AsSeBr (P21/m), on the lattice of AsSeCl by HSE06+D3(BJ) => softest optical mode frequency at q = 0 (negative if unstable) 69.73 cm-1
Ge5SSe2Te2 (R3m) by HSE => formation energy from the elements -0.08 eV atom⁻¹
CeNiAs (P63/mmc) by PBEsol+U => cell volume per atom 18.5 Å³ per atom
BAs (P63/mmc) by r²SCAN => N(E) within ~0.2 eV of EF 0.301 states/eV per atom, average vF 11.78 10⁵ m/s, total energy per atom referenced to the zinc-blende (B3) structure 1153 meV atom⁻¹
Sr2TiRuO6 (Fm-3m) by WC => N(E) within ~0.4 eV of EF 0.264 states/eV per atom, spin polarization near the Fermi level -53.88 %, largest local spin magnetic moment μ_spin 1.047 μB
SrZrSO6 (P312) by r²SCAN (remark: without LO-TO splitting) => highest-frequency Γ mode without LO–TO splitting 753 cm-1
MnFeNiGa (F-43m) by GGA-PBEsol => cell volume per atom 11.4 Å³ per atom
Zr3NbC2N2 (P-6m2) by GGA-PBEsol => cell volume per atom 11.8 Å³ per atom
cubic K2SiH6 by GGA-PBEsol => softest optical mode frequency at q = 0 (negative if unstable) 131.7 cm-1
Ti2Pt2PbSi (R3m), constrained to the Ti2Pt2GeSi lattice by HSE => calculated E_gap 1.32 eV
Cu5InTe (P4/mmm), on the lattice of Ni5InTe by OFR2 => N(E) within ~0.2 eV of EF 0.263 states/eV per atom
BaSr2As2 (P-3m1) by GGA-PBEsol => electron effective mass 0.63 m0
hafnon (HfSiO4), +3% equibiaxial strain in (001) by r2SCAN+D3(BJ) => energy relative to the unstrained structure 23.41 meV atom⁻¹, mean in-plane normal stress in the tension-positive convention 10.89 GPa
TiSnS2Se2 (P-3m1) by rVV10 => bulk elastic modulus 36 GPa
BaPb3O4 (I4mm) by r2SCAN+rVV10 (remark: doubtful: it relaxed to a cell whose proportions differ from the given one's by over 8%) => cell volume per atom 19.9 Å³ per atom
RbCdYBr5Cl (P1), uniaxial strain ε = +1% along [001] by MACE-MPA-0 (machine-learned potential) => energy relative to the unstrained structure 0.104 meV atom⁻¹, uniaxial stress (tension positive) 0.086 GPa